Calculated properties

formula, space group, system, measured, functional, result
W₂ZrMoC₄, "P2/m, no. 10", -, -, AM05, DOS near E_F (about ±0.2 eV) 0.463 states/eV per atom
Sn₆AuPd₃, "R3̄m, no. 166", -, -, r2SCAN+rVV10, DOS near E_F (about ±0.2 eV) 0.314 states/eV per atom
corundum-type V₂O₃, -, -0.5% biaxial strain in the (11-20) plane, unstrained V2O3 (R-3c): ordered moment 1.2 μB (for V), r2SCAN, DOS near E_F (about ±0.2 eV) 0.515 states/eV per atom; spin polarization near the Fermi level 100 %; highest spin magnetic moment among all atomic sites 1.904 Bohr magnetons; E(ε) − E(0) 0.295 meV atom⁻¹; average in-plane stress (tensile positive) -0.596 GPa
Ga₄AuAgPt₂, "Pm, no. 6", +2% biaxial strain in the (010) plane, -, r2SCAN+SOC, DOS near E_F (about ±0.2 eV) 0.224 states/eV per atom; average in-plane stress (tensile positive) 2.468 GPa